Computed values

With r²SCAN, we obtain for C impurity at the hcp-Ru Σ13(31-40)[0001] STGB (substituting for Ru 0.4 Å from the boundary plane, one solute atom per 0.83 nm²) (remark: this method missed its lab check; the solute relaxes over 1 Å off that site) a segregation energy from interstitial solution in bulk ruthenium (negative when the solute is bound) of -0.29 eV.